Simulation summary

| compound | system | theory | remark | outward kinetic energy left to the P once it has escaped (estimated after a recoil of 8.15 eV) [eV] | outward kinetic energy left to the P once it has escaped (estimated after a recoil of 9.064 eV) [eV] |
|---|---|---|---|---|---|
| clean (110) surface of GaP | recoil ejection of P from the surface, kick along the outward normal to the P atom, which has 3 P-Ga bonds to the surface and lies 0.01 Å below the highest atom, 1.25 nm² cell at 0 K | r²SCAN molecular dynamics | not checked against measurements | 0.65 | 1.88 |